Calculated properties

compound & symmetry & case & functional & remark & result \\
\hline
InAlPSb & P3m1 & (11-20) face, 8.5 Å thick layer & PBE+D3 & - & ionisation energy 4.7 eV \\
Mo6IrAu & Pm-3 & In dopant on an Au site (InAu), 1 out of 4 & GGA-PBE & - & ΔE_sub 0.1 eV \\
Ag9Ga2Sn & P-3m1 & - & MS2 & - & mean density of states in a window of roughly ±0.4 eV centred on E_F 0.313 states/eV per atom \\
ZrMoW2Te8 & Pm & - & r2SCAN+SOC & doubtful: it includes the strain energy of another functional's geometry & enthalpy of formation -0.3 eV per atom \\